Task: estimate the r²SCAN+rVV10 result for a cubic CuI (110)/InAs (110) junction.
Answer: work of separation 0.867 J/m², shortest distance across 2.32 Å and interface dipole 0.0882 eV

Q: What does r²SCAN+rVV10 give for Fm-3m Pt(100) on Pm-3m PdCu3(100)?
A: The work of separation is 4.26 J/m², the shortest distance across is 2.47 Å and the contact potential is 1.20 eV.

Task: estimate the r²SCAN+rVV10 result for Fm-3m NaCl(100) on Pnma Ca2Sn(001).
Answer: work of separation 0.384 J/m², shortest distance across 3.01 Å and interface dipole -1.23 eV

Q: What does r²SCAN+rVV10 give for a HfGe₂ (010)/SrO (100) junction (remark: this method failed a lab check: work of separation)?
A: The work of separation is 1.88 J/m².

Task: estimate the r²SCAN+rVV10 result for a SrZn₂As₂ (0001)/hexagonal ZnS (0001)A [4H polytype] junction.
Answer: work of separation 0.827 J/m², shortest distance across 2.31 Å and interface dipole -0.565 eV

Q: What does r²SCAN+rVV10 give for P-31m Ta2N(11-2-1) on P42/mnm SnO2(101) (remark: this method failed a lab check: work of separation)?
A: The work of separation is 4.50 J/m².

Q: What does r²SCAN+rVV10 give for a CaSe (100)/LaOS (201) junction?
A: The work of separation is 0.752 J/m², the shortest distance across is 2.24 Å and the interface dipole is -0.0849 eV.

Task: estimate the r²SCAN+rVV10 result for Fm-3m CaF2(110) on R-3m RbLaO2(10-14), fit 3.
Answer: work of separation 0.960 J/m², shortest distance across 2.35 Å and interface dipole 0.933 eV

Q: What does r²SCAN+rVV10 give for P42/mnm RuO2(100) on Cmcm BaPd(010), fit 2?
A: The work of separation is 2.21 J/m², the shortest distance across is 2.19 Å and the contact potential is 3.59 eV.

Q: What does r²SCAN+rVV10 give for an AlInP₂ (112) [zincblende (110)]/MnS (100) junction?
A: The work of separation is 0.416 J/m², the shortest distance across is 2.41 Å and the interface dipole is 0.401 eV.

Task: estimate the r²SCAN+rVV10 result for P-3m1 SnSe2(0001) on P63mc MgTe(10-10).
Answer: work of separation 0.213 J/m², shortest distance across 2.80 Å and interface dipole -0.312 eV

Task: estimate the r²SCAN+rVV10 result for an Os (0001)/Ni₂Si (001) junction.
Answer: work of separation 4.79 J/m², shortest distance across 2.37 Å and contact potential 0.380 eV

Q: What does r²SCAN+rVV10 give for a CaF₂ (111)/CdF₂ (111) junction?
A: The work of separation is 1.20 J/m², the shortest distance across is 2.34 Å and the interface dipole is -0.307 eV.

Task: estimate the r²SCAN+rVV10 result for a SrF₂ (111)/Sr₃SiO₅ (101) junction.
Answer: work of separation 1.01 J/m², shortest distance across 2.27 Å and interface dipole -0.975 eV

Task: estimate the r²SCAN+rVV10 result for a CaO (100)/Sr₃SiO (001) junction.
Answer: work of separation 0.482 J/m², shortest distance across 2.54 Å and interface dipole -0.679 eV

Task: estimate the r²SCAN+rVV10 result for a film of Cr (110) on rock salt-type TiN (001).
Answer: work of separation 2.43 J/m², work of adhesion (at most twice the metal's surface energy) 2.43 J/m², contact angle 103 degrees and spacing 2.22 Å